Calculated properties

Within GGA-PBEsol, LaRhNiGa₂ (P4/nmm) is found to have an elastic constant C33 of 169.1 GPa, an elastic constant C44 of 37.59 GPa, a Poisson's ratio (Hill average) of 0.354, a longitudinal speed of sound in a polycrystal of 4.524 km/s, a transverse speed of sound in a polycrystal of 2.148 km/s and an elastic Debye temperature of 277.1 K.

Within LDA, TaMo2B2 (P4/mbm) (remark: doubtful: it includes the strain energy of another functional's geometry) is found to have a formation energy of -0.49 eV per atom.

Within HSE, the (100) surface plane of Lu₂TlF₇ (Cmmm) (slab thickness = 6.9 Å) is found to have a surface energy of 0.36 J/m².

Pt5Zn4Ga (P4/mmm) was studied in r²SCAN (remark: doubtful: it includes the strain energy of another functional's geometry), where its formation energy equals -0.61 eV per atom.

Within optB88-vdW, Ca₂CuSb (I4/mmm) is found to have a shear modulus (Hill average) of 29.25 GPa, a Young's modulus (Hill average) of 72.19 GPa, an elastic constant C11 of 82.98 GPa, an elastic constant C12 of 30.04 GPa, an elastic constant C13 of 22.67 GPa and an elastic constant C33 of 90.35 GPa.

LaTeO (Cmce) was studied in GGA-PBEsol, where its volume equals 22.9 Å³ per atom.

The (001) surface plane of TaPd₃ (P2₁/m) (slab thickness = 9.0 Å) was studied in TM (remark: doubtful: it includes the strain energy of another functional's geometry), where its surface energy equals 2.33 J/m².

FeCo₄Ni₂ (R3m) was studied in MEAM (force field), where its lowest optical phonon at the zone centre (negative if imaginary) equals 67.05 cm⁻¹.

P substituting for S (site 4 of 7) in Hf3ZrS7Te (P3m1) (1 in 28) was studied in SevenNet-l3i5 (machine-learned potential) (remark: doubtful: it includes the strain energy of another functional's geometry), where its substitution energy equals 2.19 eV.

A substitutional phosphorus impurity at the antimony site (P_{Sb}) (site 3 of 4) in In₃Al₂AsSb₄ (C2) (substitution level 1/12) was studied in r²SCAN, where its substitution energy equals -0.46 eV.

A substitutional bromine impurity at the selenium site (Br_{Se}) in W₃Se₂Te₄ (P6̄m2) (substitution level 1/8) was studied in MS-B86bl (remark: doubtful), where its computed widest gap near the Fermi level equals 0.360 eV.

Within r²SCAN+D3(BJ), a neutral vacancy on the silicon sublattice (V_{Si}) (4-fold site) in RhSi₂ (Cmce) (48-atom host supercell) is found to have a density of states within about 0.4 eV of the Fermi level of 0.314 states/eV per atom.

Within r²SCAN, a substitutional cadmium impurity at the indium site (Cd_{In}) (6-fold site) in In₃S₄ (I4₁/amd) (substitution level 1/12) (remark: doubtful: the k-mesh, or the interpolation on it, may be too coarse) is found to have a lattice constant a of 7.811 Å and a lattice constant c of 10.98 Å.

Zn₂Ge₃O₈ (C2/m) was studied in HISS, where its computed band gap equals 5.31 eV.

Within GGA-PBEsol, Co7Pt6 (R-3m) is found to have a volume of 12.7 Å³ per atom.

The (010) surface plane of PtNi₂Ag₃O₆ (C2/m) (slab thickness = 9.0 Å) was studied in PET-OMat-S (machine-learned potential), where its surface energy equals 0.82 J/m².